First-principles data

Os2Al3 intermetallic (space group I4/mmm) / the bands' velocities (r2SCAN, with PBEsol's spin-orbit correction) / plasma energy in r2SCAN 3.80 eV
hafnium niobium carbide (Hf2NbC3) (space group P-3m1) / r2SCAN / plasma energy in r2SCAN 4.81 eV / resistivity at 300 K of a square wire 8 nm wide in r2SCAN 46.7 μΩ cm / phonon-limited resistivity at 77 K by Ziman's formula in r2SCAN 2.82 μΩ cm / Drude lifetime of the electrons at 300 K in r2SCAN 7.8 fs / rise of the phonon-limited resistivity with temperature at 300 K 0.447 % per K / ratio of the highest to the lowest resistivity by direction in r2SCAN 1.04
LuMg2 intermetallic (space group Fd-3m) / r2SCAN / plasma energy in r2SCAN 4.90 eV / resistivity at 300 K of a square wire 8 nm wide in r2SCAN 31.3 μΩ cm / phonon-limited resistivity at 77 K by Ziman's formula in r2SCAN 3.44 μΩ cm / Drude lifetime of the electrons at 300 K in r2SCAN 11.2 fs / rise of the phonon-limited resistivity with temperature at 300 K in r2SCAN 0.353 % per K / ratio of the highest to the lowest resistivity by direction in r2SCAN 1.00
Zr2InN (space group P63/mmc) / r2SCAN / plasma energy in r2SCAN 3.74 eV / resistivity at 300 K of a square wire 8 nm wide in r2SCAN 47.8 μΩ cm / phonon-limited resistivity at 77 K by Ziman's formula in r2SCAN 3.95 μΩ cm / Drude lifetime of the electrons at 300 K in r2SCAN 11.3 fs / rise of the phonon-limited resistivity with temperature at 300 K in r2SCAN 0.393 % per K / ratio of the highest to the lowest resistivity by direction in r2SCAN 1.14
Mg2ZrN2 (space group P-3m1) / r2SCAN / plasma energy in r2SCAN 4.01 eV / resistivity at 300 K of a square wire 8 nm wide in r2SCAN 25.0 μΩ cm / phonon-limited resistivity at 77 K by Ziman's formula 1.02 μΩ cm / Drude lifetime of the electrons at 300 K in r2SCAN 18.2 fs / rise of the phonon-limited resistivity with temperature at 300 K in r2SCAN 0.471 % per K / ratio of the highest to the lowest resistivity by direction in r2SCAN 6.89
Ag2CuAsTe4 (space group I-42m) / the bands' velocities (r2SCAN, with PBEsol's spin-orbit correction) / plasma energy in r2SCAN 1.79 eV
Ta5Re3 intermetallic (space group P4/mmm) / the bands' velocities (r2SCAN, with PBEsol's spin-orbit correction) / plasma energy in r2SCAN 5.03 eV
TaRu7 intermetallic (space group P-6m2) / the bands' velocities (r2SCAN, with PBEsol's spin-orbit correction) / plasma energy in r2SCAN 5.70 eV
lutetium copper arsenide (LuCuAs2) (space group P4/nmm) / r2SCAN / plasma energy in r2SCAN 5.44 eV / resistivity at 300 K of a square wire 8 nm wide in r2SCAN 34.2 μΩ cm / phonon-limited resistivity at 77 K by Ziman's formula in r2SCAN 4.12 μΩ cm / Drude lifetime of the electrons at 300 K in r2SCAN 7.3 fs / rise of the phonon-limited resistivity with temperature at 300 K 0.351 % per K / ratio of the highest to the lowest resistivity by direction in r2SCAN 12.63
nickel boride (Ni7B3) (space group P6_3mc) / r2SCAN / plasma energy in r2SCAN 3.06 eV / resistivity at 300 K of a square wire 8 nm wide in r2SCAN 25.3 μΩ cm / phonon-limited resistivity at 77 K by Ziman's formula in r2SCAN 4.49 μΩ cm / Drude lifetime of the electrons at 300 K in r2SCAN 16.1 fs / rise of the phonon-limited resistivity with temperature at 300 K in r2SCAN 0.391 % per K / ratio of the highest to the lowest resistivity by direction 2.84
SbAs2Se6 (space group C2/c) / r2SCAN / plasma energy in r2SCAN 2.11 eV / resistivity at 300 K of a square wire 8 nm wide in r2SCAN 148.8 μΩ cm / phonon-limited resistivity at 77 K by Ziman's formula in r2SCAN 54.21 μΩ cm / Drude lifetime of the electrons at 300 K 4.43 fs / rise of the phonon-limited resistivity with temperature at 300 K in r2SCAN 0.342 % per K / ratio of the highest to the lowest resistivity by direction in r2SCAN 5.47
tantalum aluminum carbide (Ta6AlC4) (space group Cmcm) / r2SCAN / plasma energy in r2SCAN 3.13 eV / resistivity at 300 K of a square wire 8 nm wide in r2SCAN 87.6 μΩ cm / phonon-limited resistivity at 77 K by Ziman's formula in r2SCAN 11.50 μΩ cm / Drude lifetime of the electrons at 300 K in r2SCAN 6.6 fs / rise of the phonon-limited resistivity with temperature at 300 K 0.399 % per K / ratio of the highest to the lowest resistivity by direction in r2SCAN 1.21
Ti2CuGe4 (space group Cmcm) / r2SCAN / plasma energy in r2SCAN 3.02 eV / resistivity at 300 K of a square wire 8 nm wide in r2SCAN 47.7 μΩ cm / phonon-limited resistivity at 77 K by Ziman's formula in r2SCAN 4.04 μΩ cm / Drude lifetime of the electrons at 300 K in r2SCAN 14.9 fs / rise of the phonon-limited resistivity with temperature at 300 K in r2SCAN 0.383 % per K / ratio of the highest to the lowest resistivity by direction in r2SCAN 3.37
scandium rhodium hydride (ScRhH3) (space group Cmcm) / r2SCAN / plasma energy in r2SCAN 3.84 eV / resistivity at 300 K of a square wire 8 nm wide in r2SCAN 5.2 μΩ cm / phonon-limited resistivity at 77 K by Ziman's formula in r2SCAN 0.91 μΩ cm / Drude lifetime of the electrons at 300 K in r2SCAN 39.6 fs / rise of the phonon-limited resistivity with temperature at 300 K 0.492 % per K / ratio of the highest to the lowest resistivity by direction in r2SCAN 79.28
Pr2Cu7Al3 (space group P2/m) / r2SCAN / plasma energy in r2SCAN 4.53 eV / resistivity at 300 K of a square wire 8 nm wide in r2SCAN 29.1 μΩ cm / phonon-limited resistivity at 77 K by Ziman's formula in r2SCAN 3.08 μΩ cm / Drude lifetime of the electrons at 300 K 12.4 fs / rise of the phonon-limited resistivity with temperature at 300 K in r2SCAN 0.364 % per K / ratio of the highest to the lowest resistivity by direction in r2SCAN 1.46
Dy2Pd2In intermetallic (space group P4/mbm) / r2SCAN / plasma energy in r2SCAN 3.77 eV / resistivity at 300 K of a square wire 8 nm wide in r2SCAN 37.0 μΩ cm / phonon-limited resistivity at 77 K by Ziman's formula in r2SCAN 7.26 μΩ cm / Drude lifetime of the electrons at 300 K in r2SCAN 10.1 fs / rise of the phonon-limited resistivity with temperature at 300 K in r2SCAN 0.343 % per K / ratio of the highest to the lowest resistivity by direction 1.30
zirconium zinc oxide (Zr3ZnO) (space group Cmcm) / r2SCAN / plasma energy in r2SCAN 3.47 eV / resistivity at 300 K of a square wire 8 nm wide in r2SCAN 33.8 μΩ cm / phonon-limited resistivity at 77 K by Ziman's formula in r2SCAN 8.37 μΩ cm / Drude lifetime of the electrons at 300 K in r2SCAN 7.4 fs / rise of the phonon-limited resistivity with temperature at 300 K in r2SCAN 0.367 % per K / ratio of the highest to the lowest resistivity by direction in r2SCAN 5.52
rhodium tin arsenide (Rh4Sn3As) (space group Pm) / the bands' velocities (r2SCAN, with PBEsol's spin-orbit correction) / plasma energy in r2SCAN 4.17 eV
hafnium tantalum carbide (HfTa3C4) (space group R-3m), spin-orbit: if heavy / the bands' velocities (r2SCAN, with PBEsol's spin-orbit correction) / plasma energy in r2SCAN 6.12 eV
B13C2 (space group R-3m) / r2SCAN / plasma energy in r2SCAN 3.24 eV / resistivity at 300 K of a square wire 8 nm wide in r2SCAN 42.9 μΩ cm / phonon-limited resistivity at 77 K by Ziman's formula in r2SCAN 0.97 μΩ cm / Drude lifetime of the electrons at 300 K in r2SCAN 9.9 fs / rise of the phonon-limited resistivity with temperature at 300 K in r2SCAN 0.682 % per K / ratio of the highest to the lowest resistivity by direction in r2SCAN 2.25
Sc4AsTe3 (space group P-3m1), spin-orbit: if heavy / the bands' velocities (r2SCAN, with PBEsol's spin-orbit correction) / plasma energy in r2SCAN 2.72 eV
Ta3VRu2 intermetallic (space group Cmmm) / the bands' velocities (r2SCAN, with PBEsol's spin-orbit correction) / plasma energy in r2SCAN 2.72 eV
K3Pt4Cd4 intermetallic (space group I-43m) / r2SCAN / plasma energy in r2SCAN 3.10 eV / resistivity at 300 K of a square wire 8 nm wide in r2SCAN 70.7 μΩ cm / phonon-limited resistivity at 77 K by Ziman's formula in r2SCAN 7.78 μΩ cm / Drude lifetime of the electrons at 300 K 14.4 fs / rise of the phonon-limited resistivity with temperature at 300 K in r2SCAN 0.341 % per K / ratio of the highest to the lowest resistivity by direction in r2SCAN 1.00
TaTe3 (space group Cmcm) / the bands' velocities (r2SCAN, with PBEsol's spin-orbit correction) / plasma energy in r2SCAN 2.86 eV
La4Bi3Te (space group I4/mmm) / r2SCAN / plasma energy in r2SCAN 2.86 eV / resistivity at 300 K of a square wire 8 nm wide in r2SCAN 56.1 μΩ cm / phonon-limited resistivity at 77 K by Ziman's formula 6.00 μΩ cm / Drude lifetime of the electrons at 300 K in r2SCAN 19.9 fs / rise of the phonon-limited resistivity with temperature at 300 K in r2SCAN 0.346 % per K / ratio of the highest to the lowest resistivity by direction in r2SCAN 1.07
Pd5Al6 intermetallic (space group Immm) / r2SCAN / plasma energy in r2SCAN 5.57 eV / resistivity at 300 K of a square wire 8 nm wide in r2SCAN 25.6 μΩ cm / phonon-limited resistivity at 77 K by Ziman's formula in r2SCAN 2.16 μΩ cm / Drude lifetime of the electrons at 300 K in r2SCAN 11.6 fs / rise of the phonon-limited resistivity with temperature at 300 K 0.367 % per K / ratio of the highest to the lowest resistivity by direction in r2SCAN 1.44
Ho4PtSi3 (space group Pmm2) / r2SCAN / plasma energy in r2SCAN 2.78 eV / resistivity at 300 K of a square wire 8 nm wide in r2SCAN 45.5 μΩ cm / phonon-limited resistivity at 77 K by Ziman's formula in r2SCAN 9.27 μΩ cm / Drude lifetime of the electrons at 300 K in r2SCAN 11.2 fs / rise of the phonon-limited resistivity with temperature at 300 K 0.366 % per K / ratio of the highest to the lowest resistivity by direction in r2SCAN 3.53
CaTa2Ru3 intermetallic (space group P-3m1), spin-orbit: if heavy / the bands' velocities (r2SCAN, with PBEsol's spin-orbit correction) / plasma energy in r2SCAN 3.74 eV
bismuth platinum selenide (BiPtSe) (space group P2_13) / r2SCAN / plasma energy in r2SCAN 3.44 eV / resistivity at 300 K of a square wire 8 nm wide in r2SCAN 80.4 μΩ cm / phonon-limited resistivity at 77 K by Ziman's formula in r2SCAN 9.05 μΩ cm / Drude lifetime of the electrons at 300 K in r2SCAN 8.9 fs / rise of the phonon-limited resistivity with temperature at 300 K in r2SCAN 0.348 % per K / ratio of the highest to the lowest resistivity by direction 1.00
strontium rhodium phosphide (Sr2Rh6P5) (space group I4/mmm) / r2SCAN / plasma energy in r2SCAN 3.67 eV / resistivity at 300 K of a square wire 8 nm wide in r2SCAN 40.9 μΩ cm / phonon-limited resistivity at 77 K by Ziman's formula in r2SCAN 5.09 μΩ cm / Drude lifetime of the electrons at 300 K in r2SCAN 10.9 fs / rise of the phonon-limited resistivity with temperature at 300 K 0.372 % per K / ratio of the highest to the lowest resistivity by direction in r2SCAN 2.32
W3B2 (space group Cmmm), spin-orbit: if heavy / the bands' velocities (r2SCAN, with PBEsol's spin-orbit correction) / plasma energy in r2SCAN 6.58 eV
NiAuSn2 (space group P-3m1) / the bands' velocities (r2SCAN, with PBEsol's spin-orbit correction) / plasma energy in r2SCAN 6.25 eV